1. (11-20)-oriented CaCuSb surface (P6_3/mmc), 6.6 Å film: r2SCAN ionisation energy 4.29 eV
2. (10-10)-oriented YAgSe2 surface (P-3m1), 13.9 Å film: HISS ionisation energy 6.07 eV
3. (100)-oriented AgPbSeF surface (P4/nmm), 4.1 Å film: r2SCAN ionisation energy 4.86 eV
4. Cu2ZnBr4 (I-42m), (101) surface, 10.0 Å film: HSEsol ionisation energy 6.66 eV